{"compound": "RhPoBr", "space_group": "C2/m", "system": "sheet, 2 layers", "method": "r2SCAN+rVV10", "electron affinity χ [eV]": 4.06}
{"compound": "Cs2CuAuCl6", "space_group": "I4/mmm", "method": "HSE06 hybrid DFT", "volume per atom [Å^3/atom]": 30.6}
{"compound": "tetragonal MnFe4", "space_group": "I4/mmm, No. 139", "method": "OFR2", "average DOS within approximately ±0.2 eV of the Fermi level [states/eV per atom]": 0.820, "near-EF spin polarization [%]": 46.48, "maximum spin magnetic moment on a single atom [μ_B]": 2.319}
{"compound": "zircon-type YVO4", "system": "Ni_V, on 1 of 8 sublattice sites", "method": "DFT-LDA", "remark": "doubtful: it includes the strain energy of another functional's geometry", "substitution energy E_sub [eV]": 9.61}
{"compound": "monoclinic CsHSe", "space_group": "P21/m, No. 11", "method": "DFT (PBEsol)", "electron effective mass [m0]": 0.34}
{"compound": "tetragonal HgTl2F2", "space_group": "I4/mmm, No. 139", "system": "Hg_Tl^×, vs. pure elements, 25 atoms/cell", "method": "DFT (PBEsol)", "E_f [eV]": 1.49}
{"compound": "orthorhombic MnFe2Ni3 (010) surface", "space_group": "Amm2, No. 38", "system": "3.4 Å thick layer", "method": "DFT-LDA", "electron work function [eV]": 4.37}
{"compound": "cubic MgZrIrIn", "space_group": "F-43m, No. 216", "method": "MACE-MPA-0 (machine-learned potential)", "bulk modulus K [GPa]": 147}
{"compound": "orthorhombic Ba2Pt4Ga3Sb", "space_group": "C222, No. 21", "method": "r2SCAN meta-GGA", "a-axis lattice constant [Å]": 6.491, "cell parameter along the b axis [Å]": 6.546, "length of lattice vector c [Å]": 10.24}
{"compound": "rhombohedral Sb3Se4", "space_group": "R-3m, No. 166", "method": "PET-OMat-S (machine-learned potential)", "remark": "doubtful: it includes the strain energy of another functional's geometry", "ΔHf [eV per atom]": -0.18}
{"compound": "orthorhombic Rb2CoO3 (110) surface", "space_group": "Cmce, No. 64", "system": "7.8 Å thick layer", "method": "HSE06 hybrid DFT", "remark": "not the ground state; doubtful: the cells may be in different spin or electronic states, so their differences needn't come from the stated change", "valence band maximum below the vacuum level [eV]": 4.29}
{"compound": "tetragonal RuIn3 (100) surface", "space_group": "P42/mnm, No. 136", "system": "17.5 Å thick layer", "method": "DFT (PBEsol)", "electron work function [eV]": 4.10}